## Cu₂Cr₃SbSe₈ (space group No. 166), neutral oxygen interstitial, calculated in a cell of 28 atoms
DFT-LDA results
density of states within about 0.4 eV of the Fermi level: 0.343 states/eV per atom
spin polarisation near the Fermi level: 41.87 %
net spin moment of the cell: 16.17 μB
largest spin moment on one atom: 3.100 μB

## Ti₂CrCN₂ (space group No. 71), neutral interstitial nitrogen, calculated in a cell of 30 atoms
DFT (PBEsol) results
density of states within about 0.4 eV of the Fermi level: 0.452 states/eV per atom
spin polarisation near the Fermi level: 12.68 %
net spin moment of the cell: 5.789 μB
largest spin moment on one atom: 1.709 μB

## Ti2Ag (space group I4/mmm), Rh substituting for Ag, 1 in 9
r2SCAN meta-GGA results
density of states within about 0.4 eV of the Fermi level: 0.641 states/eV per atom

## ferrosoferric oxide (space group No. 141), iridium at the iron position (6-fold site), sublattice concentration 1/12
HISS results
remark: doubtful: the cell isn't fully relaxed
density of states within about 0.4 eV of the Fermi level: 0.000 states/eV per atom
net spin moment of the cell: 51 μB
largest spin moment on one atom: 4.270 μB

## CoMg₄ (space group No. 221)
r2SCAN meta-GGA results
density of states within about 0.4 eV of the Fermi level: 0.519 states/eV per atom
elastic constant C11: 109.0 GPa
elastic constant C44: 2.75 GPa

## NbVC (space group No. 156), neutral carbon vacancy (next to 6 V), calculated in a cell of 36 atoms
DFT (PBEsol) results
density of states within about 0.4 eV of the Fermi level: 0.712 states/eV per atom

## Zr3AlN (space group Cmcm), Pb substituting for Zr (14-fold site), 5.56% Pb
DFT (PBEsol) results
density of states within about 0.4 eV of the Fermi level: 0.602 states/eV per atom

## ordered NbW₀.₅Mo₀.₅Si₄ (space group No. 35)
WC results
density of states within about 0.4 eV of the Fermi level: 0.266 states/eV per atom

## Ba₂Pd₆BAs (space group No. 12), neutral palladium vacancy, calculated in a cell of 30 atoms
r²SCAN+SOC results
density of states within about 0.4 eV of the Fermi level: 0.463 states/eV per atom

## MgIn₅Se₈ (space group No. 119), neutral carbon interstitial, calculated in a cell of 28 atoms
OFR2 results
density of states within about 0.4 eV of the Fermi level: 0.113 states/eV per atom

## RhNiCu₂Al₄ (space group No. 5)
LDA (VWN) results
density of states within about 0.4 eV of the Fermi level: 0.316 states/eV per atom

## Nb₃VW₃ (space group No. 8)
r2SCAN meta-GGA results
density of states within about 0.4 eV of the Fermi level: 0.819 states/eV per atom

## Nb4ZnAlC2 (space group P-6m2)
TM results
density of states within about 0.4 eV of the Fermi level: 0.441 states/eV per atom

## ordered W₀.₅Mo₀.₅Ni (space group No. 123)
r²SCAN+rVV10+SOC results
density of states within about 0.4 eV of the Fermi level: 0.908 states/eV per atom

## Ni₂CuS₆ (space group No. 12)
HSE06+D3(BJ) results
density of states within about 0.4 eV of the Fermi level: 0.214 states/eV per atom

## HfPtNiZn (space group F-43m)
AM05+SOC results
density of states within about 0.4 eV of the Fermi level: 0.592 states/eV per atom

## TaRuNi4 (space group F-43m), neutral Ni vacancy, 24-atom cell
r2SCAN meta-GGA results
density of states within about 0.4 eV of the Fermi level: 1.054 states/eV per atom
spin polarisation near the Fermi level: -30.97 %
net spin moment of the cell: 8.043 μB
largest spin moment on one atom: 0.691 μB

## ordered LaIr₂Sn₁.₅Ge₀.₅ (space group No. 115)
HSE06 hybrid DFT results
density of states within about 0.4 eV of the Fermi level: 0.430 states/eV per atom

## Co₂PtNi₉ (space group No. 123)
WC results
density of states within about 0.4 eV of the Fermi level: 1.362 states/eV per atom
spin polarisation near the Fermi level: -66.35 %
largest spin moment on one atom: 1.775 μB

## MgHfNi₄ (space group No. 216), neutral hydrogen interstitial, calculated in a cell of 24 atoms
HISS results
density of states within about 0.4 eV of the Fermi level: 0.422 states/eV per atom

## Ba₃Ir₄In₄ (space group No. 121), neutral barium vacancy, calculated in a cell of 33 atoms
HSE06 hybrid DFT results
density of states within about 0.4 eV of the Fermi level: 0.569 states/eV per atom

## SrPdAuSi2 (space group I-4m2), Ga substituting for Si, 1 in 10
r2SCAN meta-GGA results
density of states within about 0.4 eV of the Fermi level: 0.420 states/eV per atom

## Zr₆NO (space group No. 155)
DFT (PBEsol) results
density of states within about 0.4 eV of the Fermi level: 0.742 states/eV per atom

## Mg₂Hf₂Pt₃ (space group No. 166), tantalum at the hafnium position, sublattice concentration 1/8
HSE06 hybrid DFT results
density of states within about 0.4 eV of the Fermi level: 0.378 states/eV per atom